1. orthorhombic SrLaAu3 [Cmcm], (010)-oriented surface, film thickness 14.3 Å: PET-MAD-S 1.6 (machine-learned potential) E_surf 0.76 J m-2
2. trigonal Ba3SrTa2O9 [P-3m1], S substituting for O (6-fold site), 1/27 substitution: DSH computed widest band gap in the vicinity of the Fermi level 5.636 eV, computed electronic gap between occupied and empty levels 5.636 eV
3. tetragonal MnPt8 [I4/mmm]: PBEsol+DMFT maximum PM-phase persistent d-shell moment 3.960 μB, largest unscreened (instantaneous) d-shell local moment 4.064 μB
4. rhombohedral Co2ZnSn4 [R-3m], (10-11)-oriented surface, film thickness 7.2 Å: HISS (remark: doubtful) work function 4.68 eV
5. Ca2MnN3 [P-1]: HSE06 hybrid DFT maximum spin magnetic moment on a single atom 0.861 μB
6. NbWAl6 [C2/m], (010) surface, 5.8 Å film: r2SCAN meta-GGA mean density of states in a window of roughly ±0.2 eV centred on EF 0.316 states/eV per atom
7. Mg4SeTe3 [R3m], (11-20) surface, 11.2 Å film: GGA-PBEsol computed min. direct gap 2.357 eV
8. SrIrRh2Ga4 [R-3m], neutral Sr vacancy, 32-atom cell: HSE06 hybrid DFT mean density of states in a window of roughly ±0.4 eV centred on EF 0.235 states/eV per atom
9. orthorhombic CdZn2Te3 [C222_1], neutral Te vacancy defect (next to 2 Cd and 2 Zn), relative to the pure elements, supercell of 24 atoms: MACE-MPA-0 (machine-learned potential) E_form 2.48 eV
10. Ru3Sn2S2 [R-3m], neutral Sn vacancy (6-fold site), 28-atom cell, from the pure elements: GGA-PBEsol E_form 3.41 eV
11. tetragonal copper indium telluride (CuInTe2) [I-42d], Rh substituting for Cu, 1/8 substitution: GGA-PBEsol computed electronic gap between occupied and empty levels 0.000 eV
12. orthorhombic Ag2SiTe3 [Cmc2_1], (010)-oriented surface, film thickness 11.4 Å: HSE12s CBM depth below vacuum 4.11 eV